First-principles data

When Ag2ZnGeTe4(102) (I-4) is calculated with r²SCAN+rVV10 (remark: a learned potential puts a cut that couldn't be used 0.06 J/m² lower), the semilocal EA is 4.70 eV and the semi-local DFT ionization potential (IP) is 5.13 eV.

When cubic silver(I) oxide is calculated with DFT-r2SCAN, the mass per unit volume is 7.15 g cm⁻³ and the crystal binding energy relative to isolated atoms is 3.01 eV atom⁻¹. When Ag2O (Pn-3m) is measured, the density is 7.143 g/cm³ (cubic, 289.8 K) and the cohesive energy is 849.32 kJ/mol (enthalpy of atomisation at 298.15 K).

When In2AlSb3 (I-4m2) is calculated with DFT-HSE06, the calculated direct gap Eg^dir is 0.85 eV and the calculated fundamental gap including spin–orbit effects is 0.60 eV.

When Sc4C2Se (Cmcm) is calculated with DFT-r2SCAN, the specific surface energy of the easiest face in its most favourable termination is 0.88 J m⁻² and the WF of the most easily formed facet in its most stable termination is 2.86 eV.

When Ca4AlZr4Ge7O28 (P1) is calculated with DFT-r2SCAN (remark: the magnetic order is undecided), the net magnetic moment μ is 0.02 Bohr magnetons per atom.

When T′-La2PdO4(101) (I4/mmm) is calculated with DFT-r2SCAN, the WF is 4.17 eV.

When BiNiO(AsO4) (P-1) is calculated with r²SCAN+U, the G-modulus is 41 GPa and the Young's modulus E is 104 GPa.

We ran r²SCAN+rVV10 on Ba3Ti3O8 (Cmcm) and found that its G-modulus is 67 GPa and its Young's modulus E is 172 GPa.

When hexagonal Sb2Te (P-3m1) is calculated with rev-vdW-DF2, the atomic volume is 32.0 Å^3/atom.

We ran r²SCAN+rVV10 on PtMo7Se16 (P1) and found that its enthalpy of formation is -0.60 eV atom⁻¹.

We ran HSE06+D3 on Cd4Te3Se (P-43m) and found that its enthalpy of formation is -0.52 eV atom⁻¹.

We ran DFT-HSE06 on NaMgSb (P4/nmm) and found that its calculated direct gap Eg^dir is 1.72 eV and its calculated fundamental gap including spin–orbit effects is 1.38 eV.